DFT results

Ta4GaTeSe3S4 (space group R3m) was studied in PET-MAD-S 1.6 (machine-learned potential), where its elastic Debye temperature equals 226.7 K. Within PET-MAD-S 1.6 (machine-learned potential), YSc2Al3N6 (space group P2/m) is found to have an elastic Debye temperature of 833.9 K. Within GFN1-xTB (tight binding), ordered Sn0.6Si0.4 (space group Imma) is found to have an elastic Debye temperature of 227.0 K. ordered GaP0.4As0.2Sb0.4 (space group Imm2) was studied in MACE-MPA-0 (machine-learned potential), where its elastic Debye temperature equals 291.8 K. Within PET-MAD-S 1.6 (machine-learned potential), Ti6SiC2N2 (space group C2/m) is found to have an elastic Debye temperature of 773.2 K. Within GGA-PBEsol, SrMgPd2 (space group R-3m) is found to have an elastic Debye temperature of 244.2 K. Experiment gives Ti0.75Mo0.25 (alloy, bcc (β), Im-3m) a Debye temperature of 320 K (calorimetric, low-temperature specific heat). Within EAM (force field), Ti3Mo (space group Fm-3m) is found to have an elastic Debye temperature of 385.8 K. RbKZnSi (space group Amm2) was studied in SevenNet-0+D3(BJ) (machine-learned potential), where its elastic Debye temperature equals 155.5 K. HfZrO (space group P2/m) was studied in HSE, where its elastic Debye temperature equals 448.3 K. Zn6S2SeTe3 (space group Cm) was studied in Stillinger-Weber (force field), where its elastic Debye temperature equals 282.3 K. FeAuSb4 (space group P2/m) was studied in GGA-PBEsol, where its elastic Debye temperature equals 262.9 K. Within GGA-PBEsol, CaMg2S3 (space group P-3m1) is found to have an elastic Debye temperature of 516.5 K. BaSrHgBi2 (space group Cmc2_1) was studied in PET-OMat-S+D3(BJ) (machine-learned potential), where its elastic Debye temperature equals 141.0 K. Within SevenNet-0 (machine-learned potential), Zr4HfWPd2Si8 (space group Cm) (remark: doubtful: it relaxed to a cell whose proportions differ from the given one's by over 8%) is found to have an elastic Debye temperature of 298.8 K. Within SevenNet-l3i5 (machine-learned potential), CdBeZnHgTe4 (space group I-4) is found to have an elastic Debye temperature of 175.1 K. Within GGA-PBEsol, Nb3Cr (space group C2/m) is found to have an elastic Debye temperature of 256.9 K. Within MACE-MPA-0 (machine-learned potential), NaAgGaBO4 (space group I-4) is found to have an elastic Debye temperature of 442.7 K. Hf2Ir2CoNiAlGa (space group I2_12_12_1) was studied in MACE-MPA-0 (machine-learned potential) (remark: doubtful: it relaxed to a cell whose proportions differ from the given one's by over 8%), where its elastic Debye temperature equals 235.6 K. Within r²SCAN, ordered W1.5Mo0.5TaAl (space group Pm) is found to have an elastic Debye temperature of 401.5 K. Within r²SCAN, YNbN2O (space group Ima2) is found to have an elastic Debye temperature of 529.7 K. Within GGA-PBEsol, ordered Mg0.5Zn0.5Pd (space group Immm) is found to have an elastic Debye temperature of 346.1 K. Zr2AgIn (space group P4/mmm) was studied in GGA-PBEsol, where its elastic Debye temperature equals 287.6 K. Within GGA-PBEsol, Zr5NbC5 (space group C2/m) is found to have an elastic Debye temperature of 644.9 K. Zr4CO (space group P2/m) was studied in HSE, where its elastic Debye temperature equals 437.1 K. La2Zr2BiSb (space group Fmm2) was studied in r²SCAN, where its elastic Debye temperature equals 223.6 K. Within PET-MAD-S 1.6 (machine-learned potential), ordered Mg0.5Cd0.5S0.5Te0.375Se0.125 (space group I4/mmm) is found to have an elastic Debye temperature of 291.6 K. Within MACE-MPA-0 (machine-learned potential), Cu4In3Bi (space group Pmm2) is found to have an elastic Debye temperature of 175.4 K. Within HSE, Cd2Al3InO8 (space group R-3m) is found to have an elastic Debye temperature of 525.6 K. Within GGA-PBEsol, Mg5Pt6In (space group Immm) is found to have an elastic Debye temperature of 317.1 K. Ti2CoIrAs2 (space group P-4m2) was studied in SevenNet-l3i5+D3(BJ) (machine-learned potential), where its elastic Debye temperature equals 299.9 K. Ni2AuAgSn4 (space group C2/m) was studied in GGA-PBEsol, where its elastic Debye temperature equals 253.2 K. Within GGA-PBEsol, CaMgN12 (space group F222) is found to have an elastic Debye temperature of 410.3 K.